AlPd2 (110) surface [I4/mmm], 14.5-Å-thick slab / HISS / E_vac − E_F: 4.7 eV
PtB [I4/mmm], (100) surface, 3.8 Å film / r2SCAN / E_vac − E_F: 5.1 eV
Co2NiCu3 [P3m1], (11-20) surface, 6.2 Å film / r2SCAN / E_vac − E_F: 4.4 eV
PdTe (11-20) surface [R3m], 11.0-Å-thick slab / r²SCAN+rVV10 / E_vac − E_F: 5.1 eV
Al3Ru2Mg (101) surface [P4/mmm], 11.7-Å-thick slab / r²SCAN+D3(BJ)-ATM+SOC / E_vac − E_F: 3.9 eV
Nb5Ta6 (001) surface [C2/m], 18.5-Å-thick slab / PBEsol / E_vac − E_F: 3.9 eV
PdPt2Ca4, film, in (0001) orientation,, thickness: approx. 8 Å, indexing: ordered cell, substitution: Mg for outermost Ca / HSE06 / E_vac − E_F: 3.4 eV
Ru2SrGeAs (100) surface [I4mm], 8.5-Å-thick slab / LDA / E_vac − E_F: 4.2 eV